Computed values

formula & symmetry & case & method & remark & log10 of the bromine solubility (atoms per host atom) at 100 °C & log10 of the bromine solubility (atoms per host atom) at 400 °C & log10 of the bromine solubility (atoms per host atom) at 800 °C \\
\hline
rhodium & Fm3̄m, cubic & interstitial bromine, HBr and H₂ partial pressures of 1 bar each, compound formation neglected & r2SCAN+rVV10 on rescaled r2SCAN geometries & not checked against measurements; the small cell strains the interstitial, raising its energy & -108.9 & -63.0 & -41.6 \\
iridium & Fm3̄m, cubic & Br bound to a monovacancy, equilibrium vacancies, 1 bar Br₂, compound formation excluded & RPBE on rescaled r2SCAN geometries & not checked against measurements & -68.1 & -39.2 & -25.8 \\
molybdenum & Im3̄m, cubic & Br bound to a monovacancy, exposed to HBr and H₂ at 1 bar each, equilibrium vacancy population, compound formation suppressed & DFT (r2SCAN) & not checked against measurements & -59.0 & -34.6 & -23.2 \\
ruthenium & P6₃/mmc, hexagonal & Br bound to a monovacancy, equilibrium vacancies, 1 bar Br₂, compound formation excluded & RPBE on rescaled r2SCAN geometries & not checked against measurements & -59.8 & -34.8 & -23.1 \\